DFT results

With DFT-LDA, we obtain for AuCdNiSr [R3m] (under biaxial strain of +3% in the (11-20) plane) a density of electronic states g(E) within roughly 0.2 eV on either side of the Fermi level of 0.471 states/eV per atom, a ⟨vF⟩ of 5.261 10⁵ m/s and a direction-averaged in-plane stress σip (positive for tension) of 2.268 GPa.